Simulation summary

[r²SCAN] Ca6HfSe8 (Fm-3m, cubic): static permittivity = 11.7
[r²SCAN+D3(BJ)-ATM] BeInAlTeSe3 (P1, triclinic), at a pressure of 6 GPa: static permittivity = 9.5